Computed values

HSE06 ΔSCF on r²SCAN+rVV10 geometries gives an F atom (in CHF2; bonded to C, and to Hf of the surface) of reacted CF2 (turned into CHF2 (with H from the slab, on Hf and O)) on a-HfO2 functionalized with OH at 6.7 groups/nm² (surface concentration Γ = 0.84 nm⁻²) (remark: not checked against measurements; one small patch, and a learned potential made the glass; other products may be lower) an EB(F 1s) − EB(F 1s, F bonded to C in CF2 gas) of -4.58 eV.